SiCl2SiCl3 adsorbate on the silicon-terminated (111) face of TiSi2 in the C54 structure by rev-vdW-DF2 => shortest bond from adsorbate Si to surface Ti 2.61 Å, shortest bond from adsorbate Si to surface Si 2.87 Å, longest Cl-Si bond length within the adsorbate 2.14 Å, Si-Si bond length within the adsorbate 2.38 Å